La3TaO7(110) [Cmcm]/RbPrSe2(0001) [R-3m] interface
functional: r2SCAN+rVV10 with HSE06 band edges
remark: 4f levels left out
valence offset (film less substrate): -0.425 eV
conduction offset (film less substrate): 1.99 eV

InAs1−xPx (x = 0.8125)/In0.875Ga0.125As0.6875P0.3125, (001) orientation, at the in-plane lattice constant of InP
functional: HSE06+SOC
electron barrier from the first layer into the second: -0.226 eV
hole barrier from the first layer into the second: -0.272 eV
calculated first layer's gap: 1.17 eV
calculated second layer's gap: 0.668 eV

Sr3Ti2O7(001) [I4/mmm] covered by arsenic telluride (100) [C2/m]
functional: r2SCAN+rVV10
work of separation: 0.254 J/m²
shortest distance across: 2.90 Å
interface dipole: 0.560 eV

yttrium fluoride (010) [Pnma] covered by titanium(0001) [P63/mmc]
functional: r2SCAN+rVV10
shortest distance across: 2.05 Å
interface dipole: 1.22 eV

Fm-3m Al(100) on Pm-3m Mg3NF3(100)
functional: r2SCAN+rVV10
shortest distance across: 1.97 Å
interface dipole: 1.87 eV

bismuth sulfide (100) [Pnma] covered by platinum(100) [Fm-3m], lattice match 2
functional: r2SCAN+rVV10
remark: this method failed a lab check: work of separation
work of separation: 1.87 J/m²

molybdenum(110)/bixbyite-structured indium oxide (110) stack
functional: r2SCAN+rVV10
remark: this method failed a lab check: a work of adhesion's change between two substrates
work of separation: 2.50 J/m²
work of adhesion (at most twice the metal's surface energy): 2.50 J/m²
contact angle: 105 degrees

chromium(110)/lanthanum scandate (001) stack
functional: r2SCAN+rVV10
spacing: 1.47 Å